Simulation summary

* AgCuF₄ [P2₁/c]: r²SCAN+U minimum Cu–F interatomic distance 1.89 Å, minimum Ag–F interatomic distance 2.07 Å
* Cs₆WCl₁₂ [R-3]: r²SCAN+rVV10 minimum W–Cl interatomic distance 2.30 Å, minimum Cs–Cl interatomic distance 3.35 Å
* MgZr₅Sb₃ [P6₃/mcm]: r2SCAN minimum Mg–Zr interatomic distance 2.88 Å, minimum Zr–Sb interatomic distance 2.95 Å, d_NN(Zr–Zr) 2.96 Å
* ScRh₂Ge [Cmcm]: r2SCAN minimum Rh–Ge interatomic distance 2.51 Å, minimum Sc–Rh interatomic distance 2.77 Å
* VFeCoSn [F-43m]: r2SCAN minimum Fe–Sn interatomic distance 2.60 Å, minimum V–Co interatomic distance 2.60 Å, minimum V–Fe interatomic distance 2.60 Å
* Rb₂CeSnSe₄ [P2/m]: r²SCAN+rVV10 minimum Ce–Se interatomic distance 2.84 Å, minimum Sn–Se interatomic distance 2.98 Å, minimum Rb–Se interatomic distance 3.38 Å
* CsBiCuF6 [P1]: r2SCAN minimum Cu–F interatomic distance 1.88 Å, minimum Bi–F interatomic distance 2.11 Å, minimum Cs–F interatomic distance 2.92 Å
* Ba₂BiGaO₆ [R-3m]: r2SCAN minimum Ga–O interatomic distance 1.99 Å, minimum Bi–O interatomic distance 2.06 Å, minimum Ba–O interatomic distance 2.88 Å
* PtGa₂Al [Cmcm]: r2SCAN d_NN(Ga–Ga) 2.49 Å, minimum Pt–Al interatomic distance 2.53 Å
* La3Pd2Zn4 [C2/m]: r2SCAN d_NN(Zn–Zn) 2.57 Å, minimum Pd–Zn interatomic distance 2.61 Å, minimum La–Pd interatomic distance 3.17 Å
* Li2BaSnTe4 [I-42m]: r²SCAN+rVV10 minimum Sn–Te interatomic distance 2.75 Å, minimum Li–Te interatomic distance 2.85 Å, minimum Ba–Te interatomic distance 3.57 Å
* BaFeSn₂F₈ [P-1]: r²SCAN+U minimum Fe–F interatomic distance 1.96 Å, minimum Sn–F interatomic distance 2.08 Å, minimum Ba–F interatomic distance 2.64 Å